DFT results

lone Sb adatom at a square-microfaceted A step on Rh(111) by transition-state theory on RPBE with PBEsol's prefactor (remark: the same calculation in r2SCAN+rVV10 missed its lab check on barriers; the prefactor is assumed, and may be tenfold off) => push-out rate per path for descending the step at 25 °C 350 s⁻¹, push-out rate per path for descending the step at 100 °C 32000 s⁻¹, push-out rate per path for descending the step at 250 °C 5.5e+06 s⁻¹, push-out rate per path for descending the step at 400 °C 9.5e+07 s⁻¹